DFT results

## amorphous InGaZnO4 of low density (5.24 g/cm³), O vacancy holding one H (charge 0; as H on metal; the missing O was bonded to 1 In and 2 Zn; nearest metals Zn at 1.9 Å, In at 2.4 Å, Zn at 2.9 Å, Ga at 3.1 Å and Ga at 3.4 Å)
HSE06 results
remark: not checked against measurements; a learned potential made the glass; the structure isn't a minimum in HSE06
energy above the average of the two neighbouring charge states (positive values indicate a form that is never stable): 1.28 eV